Computed values

We ran r²SCAN on Ni_Al at the RuAl(110)/α-quartz SiO2(0001) coincidence interface with O-terminated SiO2 (energetically preferred site, 1.26 nm² of interface per solute atom, 10:6 surface cells matched at 0°, mismatch strain of 1.1% and -1% taken up by SiO2) (remark: an idealized interface, with no sites tried inside the SiO2; the partner has distorted; the host has moments that may be an artifact; the interface was relaxed in a higher electronic state) and found that its distance between the nickel solute and its closest aluminum neighbor is 2.38 Å, its distance between the nickel solute and its closest ruthenium neighbor is 2.50 Å, its distance between the nickel solute and its closest oxygen neighbor is 3.10 Å, its Bader charge of the nickel solute is -0.48 e, its Hirshfeld magnetic moment of the Ni solute is 0.26 μ_B and its atomic volume of the Ni solute (Voronoi) is 13.1 Å³.